Calculated properties

rhombohedral PbGeSi6 (space group R3m)
functional: GGA-PBEsol
single-crystal elastic constant C44: 41.86 GPa
ν_VRH: 0.251
polycrystalline longitudinal sound velocity: 5.742 km/s
speed of sound (shear waves, polycrystal): 3.309 km/s
Debye temperature from elastic constants: 388.8 K

cubic HfTaNbAu (space group F-43m)
functional: HSE
single-crystal elastic constant C44: 76.51 GPa
ν_VRH: 0.340
polycrystalline longitudinal sound velocity: 4.199 km/s
speed of sound (shear waves, polycrystal): 2.066 km/s
Debye temperature from elastic constants: 261.9 K

tetragonal BaRhCoSb2 (space group I-4m2)
functional: PET-OMat-S (machine-learned potential)
single-crystal elastic constant C44: 24.55 GPa
ν_VRH: 0.328
polycrystalline longitudinal sound velocity: 3.065 km/s
speed of sound (shear waves, polycrystal): 1.550 km/s
Debye temperature from elastic constants: 177.7 K

trigonal HfCrC (space group P3m1)
functional: MACE-MPA-0 (machine-learned potential)
single-crystal elastic constant C44: 60.23 GPa
ν_VRH: 0.304
polycrystalline longitudinal sound velocity: 5.070 km/s
speed of sound (shear waves, polycrystal): 2.689 km/s
Debye temperature from elastic constants: 382.1 K

tetragonal LaEr2Tl (space group P4/mmm)
functional: MACE-MPA-0 (machine-learned potential)
single-crystal elastic constant C44: 32.18 GPa
ν_VRH: 0.298
polycrystalline longitudinal sound velocity: 2.921 km/s
speed of sound (shear waves, polycrystal): 1.567 km/s
Debye temperature from elastic constants: 166.7 K

tetragonal Cu2InGaTe4 (space group I-42m)
functional: PET-MAD-S 1.6 (machine-learned potential)
single-crystal elastic constant C44: 30.84 GPa
ν_VRH: 0.312
polycrystalline longitudinal sound velocity: 3.626 km/s
speed of sound (shear waves, polycrystal): 1.894 km/s
Debye temperature from elastic constants: 205.8 K

tetragonal In3BiTe4 (space group I4/mmm)
functional: GGA-PBEsol
single-crystal elastic constant C44: 8.59 GPa
ν_VRH: 0.367
polycrystalline longitudinal sound velocity: 2.958 km/s
speed of sound (shear waves, polycrystal): 1.357 km/s
Debye temperature from elastic constants: 145.7 K

tetragonal Ir2CdAl (space group P4/mmm)
functional: PET-OMat-S (machine-learned potential)
single-crystal elastic constant C44: 101.7 GPa
ν_VRH: 0.294
polycrystalline longitudinal sound velocity: 4.598 km/s
speed of sound (shear waves, polycrystal): 2.482 km/s
Debye temperature from elastic constants: 331.4 K

tetragonal Y3Mg2Al (space group P4/mmm)
functional: SevenNet-l3i5 (machine-learned potential)
single-crystal elastic constant C44: 30.45 GPa
ν_VRH: 0.344
polycrystalline longitudinal sound velocity: 4.420 km/s
speed of sound (shear waves, polycrystal): 2.154 km/s
Debye temperature from elastic constants: 242.8 K

rhombohedral ordered NbAs0.5P0.5 (space group R3m)
functional: MACE-MPA-0 (machine-learned potential)
single-crystal elastic constant C44: 121.5 GPa
ν_VRH: 0.276
polycrystalline longitudinal sound velocity: 6.149 km/s
speed of sound (shear waves, polycrystal): 3.423 km/s
Debye temperature from elastic constants: 446.5 K

NbRu4Zn2Ge (space group P4/mmm)
functional: PET-OMat-S (machine-learned potential)
single-crystal elastic constant C44: 92.21 GPa
ν_VRH: 0.322
polycrystalline longitudinal sound velocity: 5.604 km/s
speed of sound (shear waves, polycrystal): 2.874 km/s
Debye temperature from elastic constants: 395.0 K

cubic MgYCuZn (space group F-43m)
functional: GGA-PBEsol
single-crystal elastic constant C44: 43.16 GPa
ν_VRH: 0.291
polycrystalline longitudinal sound velocity: 4.663 km/s
speed of sound (shear waves, polycrystal): 2.531 km/s
Debye temperature from elastic constants: 319.0 K

rhombohedral LaBi4AgS8 (space group R3m)
functional: PET-OMat-S (machine-learned potential)
single-crystal elastic constant C44: 7.25 GPa
ν_VRH: 0.396
polycrystalline longitudinal sound velocity: 3.270 km/s
speed of sound (shear waves, polycrystal): 1.355 km/s
Debye temperature from elastic constants: 147.7 K

trigonal LaZrPt2Ge2 (space group P-3m1)
functional: SevenNet-l3i5 (machine-learned potential)
single-crystal elastic constant C44: 28.21 GPa
ν_VRH: 0.378
polycrystalline longitudinal sound velocity: 3.882 km/s
speed of sound (shear waves, polycrystal): 1.721 km/s
Debye temperature from elastic constants: 211.5 K

rhombohedral aluminium monoxycarbide (space group R-3m)
functional: PET-OMat-S (machine-learned potential)
single-crystal elastic constant C44: 100.8 GPa
ν_VRH: 0.235
polycrystalline longitudinal sound velocity: 10.06 km/s
speed of sound (shear waves, polycrystal): 5.925 km/s
Debye temperature from elastic constants: 902.9 K

cubic Na2AgSn (space group F-43m)
functional: LDA
single-crystal elastic constant C44: 29.12 GPa
ν_VRH: 0.307
polycrystalline longitudinal sound velocity: 3.537 km/s
speed of sound (shear waves, polycrystal): 1.867 km/s
Debye temperature from elastic constants: 227.2 K